Simulation summary

Formula  Method  Valence offset (film less substrate) [eV]  Conduction offset (film less substrate) [eV]  experiment
GeAsSe(001) [Pnna] covered by lanthanum borate (101) [Pnma]  r2SCAN+rVV10 with HSE06 band edges  -1.01  3.44  -
NbRuSb(110) [F$\bar{4}$3m] covered by xenon(110) [Fm$\bar{3}$m]  r2SCAN+rVV10 with HSE06 band edges  -4.37  1.60  -
tellurium dioxide (101) [P4$_{1}$2$_{1}$2] covered by aluminum fluoride (10$\bar{1}$1) [R$\bar{3}$c], coincidence cell 2  r2SCAN+rVV10 with HSE06 band edges  -3.58  3.04  -
silicon(110) [Fd$\bar{3}$m] covered by tin telluride (110) [Fm$\bar{3}$m]  r2SCAN+rVV10 with HSE06 band edges  0.626  -0.235  the interface of Si with SnTe: valence band offset = 0.1 eV (SnTe's edge is the higher, film, 80 to 180 K, p-Si substrate, thin Te layer at interface, I-V activation energy)
Cu$_{2}$CdSiTe$_{4}$(001) [I$\bar{4}$2m] covered by zinc orthostannate (001) [Imma] [spinel (100)]  r2SCAN+rVV10 with HSE06 band edges  -1.96  -0.281  -
BaMg$_{2}$Bi$_{2}$(0001) [P$\bar{3}$m1] covered by alumina(0001) [R$\bar{3}$c]  r2SCAN+rVV10 with HSE06 band edges  -5.07  2.56  -
cesium zirconium chloride (110) [Fm$\bar{3}$m] covered by beryllium selenide (110) [F$\bar{4}$3m]  r2SCAN+rVV10 with HSE06 band edges  3.02  1.44  -
alumina(01$\bar{1}$2) [R$\bar{3}$c] covered by scandium niobate (010) [P2/c]  r2SCAN+rVV10 with HSE06 band edges  -0.464  -3.52  -